DFT results

Cd2ZnO2Cl2 in C2/m was studied in HSE06, where its energy of formation equals -1.17 eV per atom.
La2Y3LuO9 in P3m1 (-1.6% biaxial strain in the (10-10) plane) was studied in r²SCAN, where its volume equals 14.2 Å³ per atom.
GdTiO3 in P6_3/mmc was studied in MACE-MPA-0 (machine-learned potential) (remark: without LO-TO splitting), where its top optical phonon equals 561 cm⁻¹.
Within N12-SX, CsOsBr6 in R-3m (at 4 GPa) is found to have a theoretical band gap of 0.69 eV.
Within LDA, C2N2S2Se in Pnma (at 0.5 GPa) is found to have a mean electron mass of 0.68 electron masses.
Within LDA, Zr2TiVS8 in P-3m1 (at 1 GPa) is found to have a net moment of 0.08 μB per atom.
AuCu2GeTe4 in I-42m (+2% biaxial strain in the (001) plane) was studied in r²SCAN, where its strain normal to the (001) plane equals -2.748 %.
Within LDA, Hf4Mn in I4/m (on the lattice of Ta4Mn) is found to have a density of states within about 0.2 eV of the Fermi level of 0.930 states/eV per atom.